Simulation summary

| formula | space group | functional | harmonic mean of the directional hole effective masses [m₀] |
|---|---|---|---|
| BaCaMg4P4 | P2/m | PBE+D3 | 0.328 |